Calculated properties

crystal & case & theory & d(Mo–O) [Å] & shortest Mo-Mo bond distance [Å] & longest Mo–Mo bond length [Å] & surface–adsorbate Mo–C bond length [Å] \\
\hline
Mo(110)-(2×1) with 0.5 ML of O in threefold hollow sites & surface Mo atom (bonded to O and 10 Mo, and to C of the adsorbate; 1.1 Å below the adsorbate-free surface's top heavy atom) beside intact adsorbed benzaldehyde, coverage 0.89 per nm² & r²SCAN+rVV10 & 2.14 & 2.62 & 3.22 & 2.25 \\